Relaxed structures from a DFT study of Cl on C's site next to Sc on Si's site in SiC (P63mc); 4H polytype

They can include metastable forms, forms that only their symmetry keeps from distorting, and reference structures, such as a clean host or a free molecule. Many lattices were held, and may come from another functional. Learned potentials proposed many of the starting structures, and made any amorphous part.

A supercell with the defect (47 C, 1 Cl, 1 Sc and 47 Si atoms, charge -1, net moment 1 μB), relaxed in r2SCAN:
96
Lattice="9.2337 5.3311 0 -9.2337 5.3311 0 0 5.3311 10.0772" pbc="T T T"
Si 1.556 2.676 0.015
Si -6.121 5.327 0.015
Si -3.075 5.348 0.012
Si -0.011 5.348 0.022
Si -1.546 7.95 0.004
Si 4.568 8.019 0.004
Si 0.292 10.5 0.124
Si -1.535 3.213 0.201
C -1.536 2.653 1.94
C 1.543 2.666 1.896
C -6.146 5.331 1.903
C -3.092 5.345 1.901
C 0.018 5.343 1.907
C 3.08 5.331 1.885
C -4.627 8.002 1.872
C -1.534 7.99 1.892
C 1.553 7.997 1.88
C 4.621 8 1.896
C 0.025 10.647 1.924
C 6.164 5.33 2.038
Si 0.014 1.777 2.536
Si -4.607 4.447 2.547
Si 1.548 4.449 2.535
Si 4.619 4.444 2.539
Si -1.539 4.463 2.519
Si -6.149 7.109 2.53
Si -3.095 7.119 2.517
Si 0.017 7.115 2.525
Si 3.084 7.102 2.524
Si 6.152 7.095 2.553
Si -1.546 9.765 2.551
Si 1.574 9.754 2.556
C -1.535 4.41 4.389
C 1.537 4.438 4.411
C -6.16 7.105 4.418
C -3.116 7.137 4.379
C 0.034 7.125 4.389
C 3.081 7.105 4.414
C 6.155 7.118 4.439
C -4.634 9.773 4.429
C -1.52 9.76 4.428
C 1.551 9.766 4.429
C 4.634 9.779 4.426
C 0.008 12.428 4.418
Si 3.067 5.33 5.04
Si -0.037 5.352 5.026
Si -1.541 7.944 5.036
Si -7.696 7.999 5.04
Si -4.625 8.005 5.03
Si 1.544 7.989 5.04
Si 4.618 8.005 5.04
Si 7.7 7.997 5.028
Si -3.073 10.658 5.03
Si 0.003 10.65 5.044
Si 3.091 10.66 5.038
Si -3.011 5.377 5.064
Si -1.554 6.214 6.822
C 0.059 5.298 6.922
C -4.617 8.007 6.912
C 1.531 7.989 6.935
C 4.594 7.981 6.915
C -1.54 8.064 6.931
C -6.157 10.659 6.926
C -3.082 10.668 6.924
C 0.001 10.666 6.926
C 3.053 10.654 6.911
C -1.526 13.327 6.913
C 1.544 13.323 6.932
C 6.08 10.621 7.007
Si -3.081 8.896 7.547
Si -4.623 11.545 7.549
Si 0.007 14.216 7.546
Si 1.547 6.209 7.554
Si 6.139 8.827 7.553
Si -6.157 8.89 7.557
Si -0.003 8.899 7.557
Si 3.075 8.888 7.552
Si -1.539 11.548 7.553
Si 1.529 11.548 7.552
Si 4.553 11.572 7.553
Cl -1.287 6.368 9.368
C 6.155 8.634 9.378
C -3.131 8.899 9.44
C 0.058 8.921 9.45
C 3.079 8.892 9.447
C -4.632 11.525 9.448
C -1.526 11.529 9.444
C 4.377 11.685 9.374
C 1.591 6.227 9.468
C -6.182 8.921 9.455
C 1.494 11.556 9.451
C 0.003 14.191 9.457
Sc 6.011 10.598 10.006
Si 3.022 10.68 10.069
Si -4.628 13.284 10.062
Si 1.561 13.303 10.075

A supercell with the defect (47 C, 1 Cl, 1 Sc and 47 Si atoms, charge -1, net moment 1 μB), relaxed in HSE06:
96
Lattice="9.2337 5.3311 0 -9.2337 5.3311 0 0 5.3311 10.0772" pbc="T T T"
Si 1.556 2.676 0.015
Si -6.12 5.328 0.015
Si -0.008 5.349 0.022
Si -3.078 5.35 0.011
Si -1.545 7.947 0.003
Si 4.566 8.022 0.004
Si 0.297 10.498 0.126
Si -1.536 3.213 0.202
C -1.536 2.654 1.941
C 1.543 2.666 1.896
C -6.147 5.331 1.903
C -3.091 5.344 1.9
C 0.017 5.342 1.907
C 3.079 5.331 1.885
C -4.628 8.002 1.872
C -1.534 7.99 1.892
C 1.553 7.997 1.88
C 4.62 8 1.897
C 0.026 10.646 1.925
C 6.163 5.33 2.036
Si 0.014 1.777 2.536
Si -4.607 4.446 2.546
Si 1.547 4.448 2.534
Si 4.618 4.444 2.54
Si -1.539 4.463 2.524
Si -6.149 7.109 2.53
Si -3.095 7.118 2.517
Si 0.017 7.114 2.525
Si 3.084 7.102 2.524
Si 6.151 7.096 2.554
Si -1.546 9.765 2.552
Si 1.574 9.754 2.557
C -1.536 4.41 4.393
C 1.537 4.438 4.41
C -6.16 7.105 4.418
C -3.116 7.136 4.38
C 0.033 7.124 4.39
C 3.08 7.104 4.414
C 6.154 7.118 4.44
C -4.635 9.773 4.429
C -1.52 9.761 4.427
C 1.551 9.766 4.43
C 4.633 9.779 4.425
C 0.008 12.427 4.418
Si 3.067 5.33 5.04
Si -0.034 5.35 5.025
Si -1.541 7.946 5.035
Si -7.696 7.999 5.039
Si -4.626 8.004 5.029
Si 1.544 7.988 5.04
Si 4.617 8.005 5.039
Si 7.7 7.996 5.028
Si 0.003 10.65 5.044
Si -3.074 10.657 5.028
Si 3.091 10.66 5.037
Si -3.015 5.375 5.064
Si -1.554 6.214 6.82
C 0.059 5.298 6.921
C -4.618 8.008 6.912
C 1.532 7.989 6.936
C 4.593 7.981 6.914
C -1.54 8.065 6.931
C -6.157 10.659 6.927
C -3.082 10.669 6.924
C 0.001 10.666 6.926
C 3.053 10.654 6.911
C -1.525 13.326 6.913
C 1.544 13.323 6.932
C 6.078 10.621 7.006
Si -3.082 8.896 7.547
Si -4.623 11.546 7.548
Si 0.007 14.216 7.546
Si 1.547 6.209 7.554
Si 6.14 8.825 7.551
Si -6.157 8.89 7.557
Si -0.003 8.899 7.557
Si 3.075 8.888 7.552
Si -1.539 11.548 7.553
Si 1.529 11.548 7.552
Si 4.552 11.573 7.551
Cl -1.278 6.369 9.367
C 6.156 8.635 9.379
C -3.131 8.901 9.441
C 3.079 8.893 9.447
C -4.633 11.526 9.447
C -1.525 11.526 9.445
C 4.379 11.686 9.375
C 1.592 6.228 9.469
C -6.183 8.923 9.455
C 0.057 8.922 9.451
C 1.495 11.557 9.45
C 0.004 14.189 9.457
Sc 6.015 10.6 10.003
Si 3.021 10.68 10.068
Si -4.628 13.284 10.061
Si 1.562 13.303 10.074

A supercell with the defect (47 C, 1 Cl, 1 Sc and 47 Si atoms, charge -1, net moment 1 μB), relaxed in PBEsol:
96
Lattice="9.2337 5.3311 0 -9.2337 5.3311 0 0 5.3311 10.0772" pbc="T T T"
Si 1.554 2.676 0.018
Si -6.127 5.327 0.019
Si -3.088 5.359 0.008
Si -0.001 5.355 0.02
Si -1.545 7.951 0.008
Si 4.567 8.022 0.008
Si 0.335 10.47 0.146
Si -1.536 3.132 0.168
C -1.539 2.664 1.931
C 1.542 2.666 1.898
C -6.147 5.333 1.905
C -3.086 5.342 1.896
C 0.009 5.338 1.905
C 3.077 5.331 1.886
C -4.628 8.001 1.874
C -1.534 7.991 1.896
C 1.55 7.993 1.882
C 4.617 8.001 1.898
C 0.019 10.652 1.935
C 6.163 5.334 2.03
Si 0.012 1.777 2.537
Si -4.609 4.447 2.542
Si 1.547 4.448 2.531
Si 4.617 4.445 2.532
Si -1.542 4.466 2.534
Si -6.149 7.108 2.533
Si -3.095 7.119 2.517
Si 0.015 7.114 2.527
Si 3.08 7.1 2.525
Si -1.546 9.771 2.548
Si 6.148 7.098 2.552
Si 1.572 9.755 2.552
C -1.539 4.416 4.402
C 1.538 4.437 4.409
C -6.159 7.105 4.42
C -3.112 7.132 4.385
C 0.028 7.123 4.396
C 3.078 7.104 4.415
C 6.154 7.121 4.438
C -4.633 9.773 4.425
C -1.521 9.765 4.426
C 1.55 9.765 4.429
C 4.63 9.777 4.422
C 0.006 12.431 4.418
Si -0.023 5.347 5.024
Si 3.069 5.331 5.04
Si -7.695 7.998 5.042
Si -4.624 8.005 5.031
Si -1.541 7.96 5.03
Si 1.543 7.989 5.043
Si 4.614 8.002 5.039
Si 7.7 7.995 5.033
Si -3.076 10.66 5.027
Si 0.004 10.653 5.044
Si 3.088 10.661 5.038
Si -3.036 5.366 5.058
Si -1.554 6.213 6.835
C 0.058 5.297 6.92
C -4.615 8.009 6.914
C 1.531 7.991 6.938
C 4.592 7.983 6.914
C -1.54 8.063 6.927
C -6.157 10.659 6.926
C -3.082 10.671 6.923
C 0.001 10.668 6.927
C 3.055 10.653 6.911
C -1.526 13.325 6.916
C 1.545 13.323 6.933
C 6.079 10.621 6.995
Si -3.082 8.901 7.545
Si -4.625 11.548 7.547
Si 0.007 14.214 7.548
Si 1.547 6.21 7.555
Si 6.138 8.828 7.552
Si -6.157 8.891 7.558
Si -0.003 8.904 7.557
Si 3.075 8.89 7.555
Si -1.54 11.547 7.556
Si 1.533 11.548 7.552
Si 4.554 11.571 7.551
Cl -1.269 6.372 9.336
C 6.156 8.642 9.38
C -3.126 8.906 9.447
C 3.075 8.893 9.448
C -4.637 11.531 9.446
C 4.386 11.685 9.377
C 1.59 6.235 9.465
C -6.18 8.922 9.453
C 0.049 8.925 9.456
C -1.528 11.521 9.452
C 1.501 11.553 9.45
C 0 14.177 9.452
Sc 6.03 10.608 10.002
Si 3.031 10.674 10.073
Si -4.631 13.295 10.065
Si 1.563 13.305 10.076

A supercell with the defect (47 C, 1 Cl, 1 Sc and 47 Si atoms, charge -1, net moment 1 μB), relaxed in RPBE:
96
Lattice="9.2337 5.3311 0 -9.2337 5.3311 0 0 5.3311 10.0772" pbc="T T T"
Si 1.556 2.677 0.017
Si -6.125 5.327 0.018
Si -3.084 5.354 0.008
Si -0.004 5.352 0.021
Si -1.545 7.949 0.007
Si 4.566 8.022 0.007
Si 0.324 10.478 0.139
Si -1.535 3.163 0.18
C -1.538 2.658 1.935
C 1.542 2.666 1.898
C -6.147 5.333 1.905
C -3.088 5.342 1.897
C 0.012 5.34 1.906
C 3.078 5.331 1.886
C -4.628 8.002 1.873
C -1.534 7.991 1.895
C 1.551 7.994 1.881
C 4.619 8.001 1.898
C 0.019 10.651 1.932
C 6.163 5.332 2.038
Si 0.013 1.777 2.537
Si -4.608 4.447 2.544
Si 1.547 4.449 2.533
Si 4.617 4.444 2.536
Si -1.541 4.464 2.529
Si -6.148 7.109 2.532
Si -3.095 7.118 2.517
Si 0.016 7.114 2.526
Si 3.081 7.1 2.525
Si 6.149 7.097 2.555
Si -1.546 9.768 2.551
Si 1.572 9.754 2.553
C -1.538 4.413 4.397
C 1.537 4.438 4.41
C -6.16 7.105 4.419
C -3.114 7.133 4.382
C 0.031 7.124 4.393
C 3.079 7.105 4.414
C 6.154 7.12 4.439
C -4.635 9.773 4.427
C -1.52 9.762 4.429
C 1.551 9.765 4.429
C 4.632 9.778 4.424
C 0.007 12.429 4.418
Si -0.028 5.349 5.025
Si 3.067 5.331 5.04
Si -7.695 7.999 5.041
Si -4.625 8.005 5.03
Si -1.541 7.953 5.033
Si 1.544 7.989 5.041
Si 4.615 8.004 5.039
Si 7.7 7.995 5.031
Si -3.075 10.659 5.026
Si 0.004 10.652 5.044
Si 3.089 10.661 5.037
Si -3.028 5.37 5.061
Si -1.554 6.214 6.828
C 0.059 5.297 6.922
C -4.615 8.009 6.913
C 1.531 7.991 6.937
C 4.592 7.982 6.914
C -1.54 8.065 6.93
C -6.157 10.659 6.926
C -3.082 10.671 6.923
C 0.001 10.668 6.926
C 3.054 10.653 6.91
C -1.526 13.326 6.914
C 1.545 13.323 6.932
C 6.079 10.621 7.002
Si -3.082 8.9 7.545
Si -4.624 11.547 7.547
Si 0.008 14.214 7.547
Si 1.548 6.21 7.555
Si 6.139 8.826 7.551
Si -6.157 8.891 7.557
Si -0.002 8.903 7.557
Si 3.075 8.89 7.554
Si -1.54 11.547 7.554
Si 1.532 11.548 7.552
Si 4.553 11.572 7.551
Cl -1.272 6.374 9.344
C 6.156 8.638 9.379
C -3.129 8.902 9.443
C 3.078 8.894 9.447
C -4.635 11.529 9.446
C -1.527 11.523 9.448
C 1.498 11.555 9.45
C 4.381 11.687 9.375
C 1.592 6.235 9.465
C -6.181 8.923 9.453
C 0.055 8.924 9.453
C -0.001 14.181 9.453
Sc 6.022 10.605 10.007
Si 3.026 10.677 10.071
Si -4.63 13.291 10.063
Si 1.562 13.306 10.075
